Computed values

At the HSE06 hybrid DFT level, NaLiSiH6 (space group #149) shows a computed maximum bandgap in the neighbourhood of the Fermi energy of 3.440 eV and a computed energy gap between occupied and unoccupied states of 3.440 eV.